Simulation summary

Within GGA-PBEsol, a (1 0 1)-oriented Fe1 In2 S4 surface (space group I-42m) (9.9 Å slab) is found to have a work function of 4.97 eV.
Within HSE06, a (11-20)-oriented Co1 Pd1 surface (space group P-6m2) (6.6 Å slab) is found to have a work function of 4.36 eV.
a (1 0 0)-oriented Bi1 In5 Mg2 surface (space group Pbam) (6.8 Å slab) was studied in HSE06 (remark: doubtful: the cells may differ in a second way, such as a distortion that only some of them made, so their differences needn't come from the stated change), where its work function equals 4.12 eV.
Within GGA-PBEsol, a (10-10)-oriented film of C1 Hf1 Nb1 Sn1 (approx. thickness 8 Å, Al instead of the outermost Sn) is found to have a work function of 3.85 eV.
Within HSE06, a (10-10)-oriented film of Al1 Cu5 (~8 Å thick ({11-20} of the parent hexagonal lattice), outermost Cu replaced by Co) (remark: doubtful) is found to have a work function of 4.36 eV.
a (1 1 0)-oriented Ni1 Pd2 Te2 surface (space group Ibam) (10.9 Å slab) was studied in r²SCAN, where its work function equals 4.57 eV.
The (001) surface of Pd2Au2Al (space group I4/mmm) (9.0 Å film) was studied in HISS, where its work function equals 4.82 eV.
a (1 1 0)-oriented Hf3 Mg5 surface (space group P4/mmm) (8.8 Å slab) was studied in HSEsol, where its work function equals 3.72 eV.
Within r²SCAN, a (11-20)-oriented Bi1 Te1 Y2 surface (space group R-3m) (4.4 Å slab) is found to have a work function of 3.28 eV.
Within r²SCAN, a (11-20)-oriented Al2 As5 B2 Ga1 surface (space group R3m) (5.6 Å slab) is found to have a work function of 5.22 eV.
Within HSE06, a (1 0 0)-oriented Co2 Y2 Zr1 surface (space group Immm) (3.8 Å slab) is found to have a work function of 2.87 eV.
Within GGA-PBEsol, a (1 0 0)-oriented Ni2 Sb2 Sm1 surface (space group P4/nmm) (4.4 Å slab) (remark: not the ground state) is found to have a work function of 4.09 eV.
Within BEEF-vdW, the (110) surface of HfTaMn2 (space group P4/mmm) (8.7 Å film) is found to have a work function of 4.63 eV.
a (1 0 0)-oriented Ag4 Al1 Au1 surface (space group Cmmm) (7.8 Å slab) was studied in mBEEF, where its work function equals 4.44 eV.
The (10-10) surface of Y3Sb2S (space group P-3m1) (7.2 Å film) was studied in GGA-PBEsol, where its work function equals 3.38 eV.
a (1 0 0)-oriented Sb4 Se1 Te5 surface (space group Imm2) (8.7 Å slab) was studied in SCAN+rVV10, where its work function equals 4.29 eV.